First-principles data

dysprosium monosulfide (DyS) (Fm-3m) was studied in DFT-PBEsol (remark: not the ground state), where its magnetic moment equals 2.23 μB/atom.

Within DFT-r2SCAN, a neutral Ge vacancy (V_Ge) (site 2 of 7) in C1 Ge7 Si4 (Cm) (relative to the pure elements, supercell of 36 atoms) is found to have a formation energy of 2.10 eV.

A neutral Sr vacancy (V_Sr) (7-fold site) in Ga3 Sr2 (Cmcm) (in the strontium-rich limit, using a cell of 50 atoms) was studied in DFT-HSE06 (remark: doubtful: it includes the strain energy of another functional's geometry), where its formation energy equals 2.43 eV.

Within DFT-HSE06, a neutral Rh vacancy in Nb2RhAu2 (Immm) (35-atom cell) is found to have a density of states within about 0.4 eV of the Fermi level of 0.618 states/eV per atom.

A (110) slab of Mo1 Pd1 Ti2 (Fm-3m) (t_film = 11.0 Å) was studied in DFT-r2SCAN, where its density of states within about 0.2 eV of the Fermi level equals 0.714 states/eV per atom.

A neutral Rb vacancy (V_Rb) (11-fold site) in Co1 I4 Rb2 (P21/m) (periodic cell with 28 atoms) was studied in DFT-PBEsol, where its net spin moment of the cell equals 13 μB and its largest spin moment on one atom equals 2.330 μB.

Ca6 Mg2 N1 (Fm-3m) was studied in DFT-HSE06, where its calculated band gap equals 0.00 eV.

Within DFT-r2SCAN, the (10-10) surface of TaMo2N3 (P-31m) (12.9 Å film) is found to have a mean distance to the nearest neighbour of 2.124 Å, a distance between the film's outermost nuclei of 11.30 Å and a shortest distance between two atoms of 2.031 Å.

A (11-20) slab of Al2 Cu4 Ni1 (R3m) (t_film = 4.0 Å) was studied in r²SCAN+rVV10, where its work function equals 4.58 eV.

Ag3 Au1 In8 (Ibam) was studied in DFT (LDA), where its density of states within about 0.4 eV of the Fermi level equals 0.363 states/eV per atom.

A Cd-for-Zn substitution (Cd_Zn) in La4 Pt3 Zn1 (Pmm2) (1/4 substitution) was studied in DFT-r2SCAN, where its substitution energy equals 0.21 eV.

Within SevenNet-l3i5 (machine-learned potential), a neutral Be vacancy in K4BeAs2 (R-3m) (49-atom cell, from the pure elements) is found to have a formation energy of 1.12 eV.

Neutral antisite Se on the Sn sublattice (Se_Sn) (site 1 of 4) in S2 Se8 Sn4 Zr1 (P3m1) (periodic cell with 45 atoms) was studied in DFT (LDA), where its calculated widest gap near the Fermi level equals 0.353 eV and its calculated gap between filled and empty levels equals 0.353 eV.

Within DFT-PBEsol, the (010) surface of Au5Cu (Amm2) (5.7 Å film) is found to have a calculated band gap of 0.00 eV.

A (100) slab of Cs2 S4 Sn2 Sr1 (C2/m) (t_film = 7.9 Å) was studied in DFT-HSE06, where its mean distance to the nearest neighbour equals 2.853 Å, its distance between the film's outermost nuclei equals 6.039 Å and its shortest distance between two atoms equals 2.560 Å.

A Fe-for-In substitution (Fe_In) in chalcopyrite copper indium sulfide (1/8 substitution) was studied in r²SCAN+rVV10, where its net spin moment of the cell equals 5 μB and its largest spin moment on one atom equals 3.603 μB.